At the DFT-PBEsol level, a neutral native Ga interstitial (Ga_{i}) in tetragonal Ga2S2Te in I41md, No. 109 (vs. pure elements, 30 atoms/cell) shows an E_f of 1.77 eV.